glassy Ga29S24Sb18Se29 by r2SCAN with HSE06's shift (remark: a learned potential made the glass) -> real part of the refractive index at 1550 nm 2.957
amorphous Si52B35Al13 oxide by r2SCAN with HSE06's shift (remark: a learned potential made the glass) -> theoretical Tauc band gap 7.62 eV, real part of the refractive index at 633 nm 1.473